DFT results

CsTiPSe5 (P-1) | r2SCAN+rVV10 | Cs-site Vzz: -3.68 ×10²¹ V/m² | (Vxx − Vyy)/Vzz at the Cs site: 0.44 | modulus of the cesium nuclear quadrupole coupling e²Qq/h: 0.305 MHz | highest ν_NQR(Cs): 0.064 MHz | Ti-site Vzz: -2.65 ×10²¹ V/m² | (Vxx − Vyy)/Vzz at the Ti site: 0.45
Cs2YCuI6 (C2/m) | r2SCAN+rVV10 | calculated minimum direct band gap: 2.40 eV | calculated band-gap energy (incl. SOC): 2.13 eV